DFT (r2SCAN) predicts that Y<sub>2</sub>S<sub>2</sub>Te (No. 139) has a hole effective mass m<sub>h</sub>* harmonically averaged over directions of 0.483 m_0 and a median optical transition energy of 4.304 eV.

LAK gives As<sub>2</sub>S<sub>2</sub>Se (No. 160) (-0.5% biaxial strain in the (0001) plane) (remark: doubtful) a hole effective mass m<sub>h</sub>* harmonically averaged over directions of 2.093 m_0.

TASK predicts that C<sub>28</sub>H<sub>26</sub>Sn<sub>2</sub> (No. 2) (remark: doubtful) has a hole effective mass m<sub>h</sub>* harmonically averaged over directions of 5.707 m_0.

TASK predicts that LuNi2TaO6 (R3) (remark: doubtful) has a hole effective mass m<sub>h</sub>* harmonically averaged over directions of 6.790 m_0.

rev-vdW-DF2 gives La<sub>2</sub>CAt<sub>2</sub> (No. 164) (remark: doubtful: the gap is so narrow that the bands may be inverted) a hole effective mass m<sub>h</sub>* harmonically averaged over directions of 1.524 m_0.

r2SCAN+D3(BJ) predicts that Ti<sub>2</sub>Sn<sub>2</sub>S<sub>5</sub>Se<sub>3</sub> (No. 156) has a hole effective mass m<sub>h</sub>* harmonically averaged over directions of 0.195 m_0.

DFT (PBEsol) predicts that Sr<sub>2</sub>MnO<sub>3</sub> (No. 15) (remark: not the ground state; doubtful: the gap is so narrow that the bands may be inverted) has a hole effective mass m<sub>h</sub>* harmonically averaged over directions of 2.761 m_0.

DFT (LDA) predicts that Ba<sub>2</sub>Sr<sub>2</sub>Se<sub>3</sub>Te (No. 139) (at 6 GPa) has a hole effective mass m<sub>h</sub>* harmonically averaged over directions of 0.342 m_0.

GLLB-SC predicts that CsBe<sub>4</sub>As<sub>3</sub> (No. 123) has a hole effective mass m<sub>h</sub>* harmonically averaged over directions of 0.309 m_0.

DFT (r2SCAN) predicts that RbKZrCl6 (I-4) (remark: doubtful) has a hole effective mass m<sub>h</sub>* harmonically averaged over directions of 2.301 m_0.

rev-vdW-DF2 gives CO<sub>2</sub> (carbon dioxide) (No. 167) (remark: doubtful) a hole effective mass m<sub>h</sub>* harmonically averaged over directions of 4.705 m_0.

WC predicts that CsKAu2Cl8 (C2) (+4.5% shear strain between [010] and [001]) (remark: doubtful) has a hole effective mass m<sub>h</sub>* harmonically averaged over directions of 6.628 m_0.

HSE06+D3 predicts that C18H8N4O2 (C2/m) (at 2 GPa) (remark: doubtful) has a hole effective mass m<sub>h</sub>* harmonically averaged over directions of 1.653 m_0.

vdW-DF2 predicts that monoclinic carbon tetrabromide (No. 15) (at 6 GPa) has a hole effective mass m<sub>h</sub>* harmonically averaged over directions of 2.988 m_0.

mBJ predicts that RbAlSe<sub>2</sub>O<sub>8</sub> (No. 164) (at 16 GPa) (remark: doubtful) has a hole effective mass m<sub>h</sub>* harmonically averaged over directions of 2.622 m_0.

vdW-DF-cx predicts that MgCdSn<sub>2</sub>O<sub>6</sub> (No. 146) has a hole effective mass m<sub>h</sub>* harmonically averaged over directions of 2.149 m_0.

DFT (PBEsol) gives ScInAl<sub>2</sub>N<sub>4</sub> (No. 65) (remark: doubtful) a hole effective mass m<sub>h</sub>* harmonically averaged over directions of 0.497 m_0.

N12 predicts that Be<sub>2</sub>SnGePAs<sub>3</sub> (No. 1) has a hole effective mass m<sub>h</sub>* harmonically averaged over directions of 0.215 m_0.

DFT (PBEsol) gives Sc<sub>3</sub>GaAl<sub>3</sub>N<sub>7</sub> (No. 160) (+1% uniaxial strain along [1-100]) a hole effective mass m<sub>h</sub>* harmonically averaged over directions of 0.621 m_0, an elastic strain energy of 1.083 meV/atom and a uniaxial stress (tension positive) of 3.691 GPa.

DFT (r2SCAN) gives ZnN6 (C2) (+2.4% biaxial strain in the (010) plane) a hole effective mass m<sub>h</sub>* harmonically averaged over directions of 1.785 m_0, an elastic strain energy of 0.952 meV/atom and an average in-plane stress (σ<sub>xx</sub> + σ<sub>yy</sub>)/2 (tensile > 0) of 0.741 GPa.

r2SCAN+rVV10 predicts that Ba<sub>2</sub>CdZnO<sub>2</sub>S<sub>2</sub> (No. 156) (remark: doubtful) has a hole effective mass m<sub>h</sub>* harmonically averaged over directions of 0.728 m_0.

DFT (LDA) predicts that Ba<sub>2</sub>AuSe<sub>2</sub>Br (No. 166) has a hole effective mass m<sub>h</sub>* harmonically averaged over directions of 1.907 m_0.

DFT (r2SCAN) gives GaB<sub>4</sub>As<sub>3</sub>PSb (No. 1) (at 3 GPa) a hole effective mass m<sub>h</sub>* harmonically averaged over directions of 0.222 m_0.

DFT (PBEsol) gives InGa<sub>4</sub>P<sub>2</sub>As<sub>3</sub> (No. 44) (-1.5% biaxial strain in the (001) plane) a hole effective mass m<sub>h</sub>* harmonically averaged over directions of 0.110 m_0, an elastic strain energy of 3.891 meV/atom and an average in-plane stress (σ<sub>xx</sub> + σ<sub>yy</sub>)/2 (tensile > 0) of -1.794 GPa.